According to r²SCAN+D4, Si incorporated on the N sublattice in BN (boron nitride) [F-43m] (substituted fraction x = 1/27) (remark: doubtful) has a net spin moment of the cell of 0.999 μB.

According to DFT-PBE, Ge incorporated on the Al sublattice (site 3 of 6) in ordered AlP0.5As0.5 [P3m1] (substituted fraction x = 1/24) (remark: doubtful: the moment doesn't fit the electron count, so bands are partly filled on this k-mesh) has a net spin moment of the cell of 0.556 μB and a largest spin moment on one atom of 0.060 μB.

According to rev-vdW-DF2, neutral Cu in an interstitial position in NbVO5 [Cc] (28-atom host supercell) has a net spin moment of the cell of 0.999 μB and a largest spin moment on one atom of 0.611 μB.

According to DFT-r2SCAN, Ga incorporated on the Zn sublattice in sphalerite (zinc sulphide) (substituted fraction x = 1/16) has a net spin moment of the cell of 0.925 μB and a largest spin moment on one atom of 0.277 μB.

At the DFT-PBE level, O incorporated on the N sublattice (next to 4 Al) in ordered Ga0.5Al0.5N [P3m1] (x_O = 25%) (remark: doubtful: the moment doesn't fit the electron count, so bands are partly filled on this k-mesh) shows a net spin moment of the cell of 0.514 μB and a largest spin moment on one atom of 0.077 μB.

At the HSE03 level, a neutral vacancy on the Ta sublattice in Ba2BiTaO6 [R-3] (40-atom host supercell) (remark: doubtful) shows a net spin moment of the cell of 1 μB.

According to DFT-PBE, a neutral vacancy on the Zr sublattice (site 1 of 2) in Zr2GeSiO8 [I-4] (24-atom host supercell) has a net spin moment of the cell of 4 μB and a largest spin moment on one atom of 0.472 μB.

According to DFT-PBE, a neutral vacancy on the P sublattice in ordered InAs0.75P0.25 [P-43m] (32-atom host supercell) (remark: doubtful) has a net spin moment of the cell of 0.499 μB and a largest spin moment on one atom of 0.021 μB.

At the DFT-PBE level, Si incorporated on the As sublattice (site 2 of 2) in Al6P3As2Sb [P3m1] (x_Si = 12.5%) (remark: doubtful: the moment doesn't fit the electron count, so bands are partly filled on this k-mesh) shows a net spin moment of the cell of 0.556 μB and a largest spin moment on one atom of 0.048 μB.

At the DFT-r2SCAN level, Si6CN7 [Pm] (dopants far apart) shows a net spin moment of the cell of 2 μB and a largest spin moment on one atom of 0.389 μB.

At the DFT-PBE level, a neutral Cd vacancy in zinc-blende CdSe [F-43m] (32-atom cell) (remark: doubtful) shows a net spin moment of the cell of 0.210 μB and a largest spin moment on one atom of 0.020 μB.

At the DFT-PBEsol level, Te incorporated on the Cl sublattice (next to 3 Hf and 3 N) in a sheet of HfZrN2Cl2 (substituted fraction x = 1/8) shows a net spin moment of the cell of 1 μB and a largest spin moment on one atom of 0.388 μB.

According to rev-vdW-DF2, As incorporated on the Se sublattice (next to 3 W) in WCrSe4 [P-6m2] (substituted fraction x = 1/16) (remark: doubtful) has a net spin moment of the cell of 0.012 μB and a largest spin moment on one atom of 0.189 μB.

At the DFT-PBEsol level, Sb substituting for S (next to 1 Cd and 3 Zn) in CdHgZnS3 [P3m1] (8.33% Sb) (remark: doubtful: the moment doesn't fit the electron count, so bands are partly filled on this k-mesh) shows a net spin moment of the cell of 0.556 μB and a largest spin moment on one atom of 0.111 μB.

According to WC, Fe incorporated on the Ga sublattice (next to 3 As and 1 P) in Ga6P3As2Sb [P3m1] (x_Fe = 16.7%) (remark: doubtful: the moment doesn't fit the electron count, so bands are partly filled on this k-mesh) has a net spin moment of the cell of 3.173 μB and a largest spin moment on one atom of 2.678 μB.

At the DFT-PBEsol level, Zn incorporated on the Mn sublattice (site 1 of 2) in tetragonal spinel trimanganese tetraoxide (x_Zn = 16.7%) (remark: not the ground state) shows a net spin moment of the cell of 20.98 μB and a largest spin moment on one atom of 4.229 μB.

According to DFT-r2SCAN, a neutral O interstitial in BaSr2Ti3O9 [P4/mmm] (30-atom cell) has a net spin moment of the cell of 2 μB.

According to DFT-PBE, a neutral Ga-on-As antisite (site 4 of 5) in Ga2Al4PAs5 [P3m1] (36-atom cell) (remark: doubtful) has a net spin moment of the cell of 0.000 μB and a largest spin moment on one atom of 0.000 μB.

At the DFT-PBE level, a neutral Li interstitial in CdZnAl4O8 [F-43m] (28-atom cell) (remark: doubtful) shows a net spin moment of the cell of 0.092 μB and a largest spin moment on one atom of 0.020 μB.

According to optB88-vdW, P incorporated on the S sublattice in ordered WS0.5Se1.5 [P-3m1] (x_P = 25%) (remark: doubtful) has a net spin moment of the cell of 0.177 μB and a largest spin moment on one atom of 0.077 μB.

According to PBE+rVV10L, N incorporated on the O sublattice (site 5 of 7) in Na2Mn3O7 [P-1] (substituted fraction x = 1/14) has a net spin moment of the cell of 17 μB and a largest spin moment on one atom of 2.724 μB.

According to DFT-PBE, a neutral Ta antisite on the Si site (site 2 of 2) in YSi2TaO8 [I-4m2] (36-atom host supercell) has a net spin moment of the cell of 1 μB and a largest spin moment on one atom of 0.225 μB.

At the PBE+D3(BJ) level, a neutral Ga antisite on the Te site (next to 3 In) in In3GaTe2Se2 [P3m1] (32-atom host supercell) (remark: doubtful) shows a net spin moment of the cell of 0.306 μB and a largest spin moment on one atom of 0.023 μB.

At the DFT-PBEsol level, Ti substituting for In (site 3 of 3) in In5AsSb4 [I-4m2] (20% Ti) shows a net spin moment of the cell of 0.920 μB and a largest spin moment on one atom of 0.755 μB.

At the vdW-DF-cx level, a neutral O vacancy (site 2 of 2) in NiSnO2Cl2 [Pmm2] (24-atom cell) shows a net spin moment of the cell of 8 μB and a largest spin moment on one atom of 1.520 μB.

According to DFT-PBEsol, F incorporated on the O sublattice in zircon-type yttrium phosphate (substituted fraction x = 1/24) has a net spin moment of the cell of 1 μB and a largest spin moment on one atom of 0.122 μB.

According to PBE+D3, P incorporated on the O sublattice (site 2 of 10) in MgGe2O5 [Pc] (substituted fraction x = 1/20) has a net spin moment of the cell of 1 μB and a largest spin moment on one atom of 0.638 μB.

At the vdW-DF2 level, a neutral La vacancy (site 1 of 3) in La3YO6 [P3m1] (40-atom cell) (remark: doubtful: the moment doesn't fit the electron count, so bands are partly filled on this k-mesh) shows a net spin moment of the cell of 1.607 μB and a largest spin moment on one atom of 0.200 μB.

According to DFT-PBEsol, the neutral Sn self-interstitial in TiSnS3Se [P3m1] (24-atom host supercell) (remark: doubtful: the moment doesn't fit the electron count, so bands are partly filled on this k-mesh) has a net spin moment of the cell of 0.676 μB and a largest spin moment on one atom of 0.135 μB.

At the DFT-PBEsol level, F incorporated on the O sublattice (next to 1 Hf and 2 Ti) in ordered Hf0.5Ti0.5O2 [C2] (x_F = 25%) shows a net spin moment of the cell of 1 μB and a largest spin moment on one atom of 0.693 μB.

According to DFT (LDA), Ge substituting for Al (3-fold site) in Al2CS [R3m] (7.14% Ge) (remark: doubtful) has a net spin moment of the cell of 0.000 μB and a largest spin moment on one atom of 0.000 μB.

According to LAK, Mg incorporated on the Tl sublattice in tetragonal thallium indium diselenide (x_Mg = 25%) has a net spin moment of the cell of 1 μB and a largest spin moment on one atom of 0.099 μB.